Calculated properties

formula; symmetry; functional; result
intermetallic La3Ag2In2; C2/m; r2SCAN meta-GGA; "states at the Fermi level per eV per atom of its element (La 5d) 0.78; states at the Fermi level per eV per atom of its element (La 4f) 0.083; states at the Fermi level per eV per atom of its element (Ag 4d) 0.033; states at the Fermi level per eV per atom of its element (In 5s) 0.019; states at the Fermi level per eV per atom of its element (In 5p) 0.53"
Tl4Tb3TmS8 (thallium terbium thulium sulfide); R-3m; r²SCAN+rVV10; "nearest neighbours (Tm–S) 2.71 Å; nearest neighbours (Tb–S) 2.75 Å; nearest neighbours (Tl–S) 3.20 Å"
Y4As2PTe; P2/m; r²SCAN+rVV10; "unscreened plasma energy of free electrons 3.80 eV; least unscreened plasma energy over polarisations 3.69 eV; lowest plasmon 1.12 eV; width of clear window above plasmon 0.31 eV; sunlight absorbed by an opaque piece 63 %; daylight through a 10 nm film 48 %"
intermetallic Ag6Al; I4/mmm; r2SCAN meta-GGA; "mean Bader basin volume (Ag) 18.0 Å³; mean Bader basin volume (Al) 11.0 Å³"